Computed values

LDA predicts that the (100) monoclinic Ti3Sn2N5 surface (space group C2/m) (slab thickness = 15.0 Å) has a density of states within about 0.2 eV of the Fermi level of 0.226 states/eV per atom.